Calculated properties

## siloxane-terminated α-quartz SiO2(0001) surface, C atom (bonded to 3 H and C; one of 2 alike) of intact adsorbed AlMe2(OiPr), coverage 0.70 × 10¹⁴ cm⁻²
r2SCAN on r2SCAN+rVV10 geometries results
Bader charge of C (ground state): 0.03 e
Bader charge of C (with the core hole, counting its charge): -1.10 e
adsorbate's gain of Bader electrons with the core hole (which overstates the charge transfer): 0.06

## AlN(10-10) with one NH2 adsorbed at each top-layer Al site and one H at each top-layer N site, C atom (in C2H3O2, which has no bond to the surface; bonded to 3 H and C) of reacted acetic acid (split into C2H3O2 (with no bond to the surface) and H (on N)), coverage 1.08 × 10¹⁴ cm⁻²
r2SCAN on r2SCAN+rVV10 geometries results
remark: other products may be lower
Bader charge of C (ground state): -0.01 e
Bader charge of C (with the core hole, counting its charge): -1.10 e
adsorbate's gain of Bader electrons with the core hole (which overstates the charge transfer): 0.10

## Si(100)-(2×1), with one OH and one H on each dimer, and every OH on the same side of the row, C atom (bonded to 3 H and N; one of 4 alike) of intact adsorbed Hf(NEtMe)4, coverage 0.42 per nm²
r2SCAN on r2SCAN+rVV10 geometries results
remark: the surface is metastable, as it has a lower form; at best metastable, as a reacted form is lower
Bader charge of C (ground state): 0.29 e
Bader charge of C (with the core hole, counting its charge): -0.77 e
adsorbate's gain of Bader electrons with the core hole (which overstates the charge transfer): 0.10
range of the initial-state C 1s shifts over the like atoms (highest less lowest): 0.55 eV

## bare β-Si3N4(0001), C atom (bonded to 2 H, N and C; C-N 1.46 Å, C-C 1.53 Å; one of 3 alike) of intact adsorbed Hf(NEtMe)4, coverage 0.67 per nm²
r2SCAN on r2SCAN+rVV10 geometries results
remark: the surface is metastable, as it has a lower form; partly dissociated, with a bond stretched by over 18%
Bader charge of C (ground state): 0.41 e
Bader charge of C (with the core hole, counting its charge): -0.73 e
adsorbate's gain of Bader electrons with the core hole (which overstates the charge transfer): 0.21
range of the initial-state C 1s shifts over the like atoms (highest less lowest): 0.19 eV

## bare monoclinic ZrO2(001), C atom (in C2H5S; bonded to 2 H, C and S) of reacted EtSH (split into C2H5S (on Zr) and H (on O)), coverage 0.93 per nm²
r2SCAN on r2SCAN+rVV10 geometries results
remark: the surface is metastable, as it has a lower form; other products may be lower
Bader charge of C (ground state): 0.00 e
Bader charge of C (with the core hole, counting its charge): -1.04 e
adsorbate's gain of Bader electrons with the core hole (which overstates the charge transfer): 0.22

## 4H-carborundum, antisite C on the Si sublattice adjacent to a vanadium dopant on a Si site, 4H, q = +1, Si site with 4 C at 1.88–1.89 Å and Si site with 4 C at 1.89–1.90 Å
r²SCAN results
Bader charge of C (one atom 1.0 Å from the defect's centre): -1.65 e
Bader charge of C (one atom 1.5 Å from the defect's centre): 0.10 e
Bader charge of C (mean over 2 atoms 2.3 Å from the defect's centre): -2.00 e
Bader charge of C (mean over 2 atoms 2.5 Å from the defect's centre): -2.32 e
Bader charge of Si (mean over 2 atoms 2.6 Å from the defect's centre): 2.70 e
Bader charge of C (one atom 3.0 Å from the defect's centre): -1.98 e

## bare (100) face of diamond, reconstructed 2×1 with symmetric dimers, surface C atom (bonded to 3 C, and to O of the adsorbate; 0.1 Å above the adsorbate-free surface's top heavy atom) beside reacted EtOH (split into C2H5O (on C) and H (on C)), coverage 0.99 × 10¹⁴ cm⁻²
r2SCAN on r2SCAN+rVV10 geometries results
remark: other products may be lower
Bader charge of C (ground state): 0.60 e
Bader charge of C (with the core hole, counting its charge): -0.42 e

## HfO2(-111) (monoclinic, fluorinated, F coverage 18.3 nm⁻²), C atom (bonded to 3 H and N; one of 2 alike) of intact adsorbed HNMe2, coverage 0.76 × 10¹⁴ cm⁻²
r2SCAN on r2SCAN+rVV10 geometries results
remark: the surface is metastable, as it has a lower form; a bond of the surface opens
Bader charge of C (ground state): 0.31 e
Bader charge of C (with the core hole, counting its charge): -0.80 e
adsorbate's gain of Bader electrons with the core hole (which overstates the charge transfer): 0.12
range of the initial-state C 1s shifts over the like atoms (highest less lowest): 0.29 eV

## clean (100) surface of TiN, C atom (bonded to 3 H and C; one of 4 alike) of intact adsorbed Si(OEt)4, coverage 0.86 × 10¹⁴ cm⁻²
r2SCAN on r2SCAN+rVV10 geometries results
remark: the hole is probably overscreened in this small cell
Bader charge of C (with the core hole, counting its charge): -1.15 e
adsorbate's gain of Bader electrons with the core hole (which overstates the charge transfer): 0.60